With PBEsol, we obtain for the band of the Hf-N stretch of N bonded to two C and Hf (mixed with the torsion of CH3 bonded to C; one mode per cell) at the reacting site after the step O-H* + Hf(NEt2)4 → O-Hf(NEt2)3* + HNEt2 on α-cristobalite SiO2(101) with a single-silanol density of 4.9 nm⁻² (cell area 1.6 nm²) (remark: not checked against measurements; the product may have lower forms; less sure, as it couples to atoms that were held; rough, from few k-points) a sum of the two in-plane components of the infrared intensity per cell of 1.8 km/mol.